monoclinic PdAu2Ag [P2/m, No. 10] / PET-OMAD-S (machine-learned potential) / compression modulus: 158 GPa
hexagonal Mo3InTe3 (0001) [P63/m, No. 176], 4.6 Å film / PBEsol / mean nearest-neighbour distance: 2.704 Å / film thickness measured between the outermost atomic centers: 2.552 Å / minimum interatomic distance: 2.566 Å
HgZn5SeTe5 [P3m1] / PBEsol / theoretical energy separation between the highest filled and lowest empty states: 0.040 eV
orthorhombic ordered Sn0.5Ge0.5O2 [F222, No. 22] / PBEsol / mean atomic volume: 12.2 Å^3/atom
V3MoCo4Si4 [P-43m], Ga substituting for Si (site 2 of 2), 12.5% Ga / PBE / lattice parameter a: 5.461 Å / mean dopant-site bond length (CN = 4): 2.417 Å / ΔV/V (per-atom volumes): 0.615 %
BaZn2Ga2 [P4/nmm] / PET-OMat-S (machine-learned potential) / compression modulus: 43 GPa
trigonal HfTaNbC3 [P-3m1, No. 164], Zr incorporated on the Hf sublattice, 1 in 6 / PBE / ΔE_sub: 0.23 eV
SnGeH, sheet, with Cl for the outermost H / PBEsol (remark: doubtful: the k-points may have missed a band edge, or a crossing of bands) / E_vac − E_CBM: 6.20 eV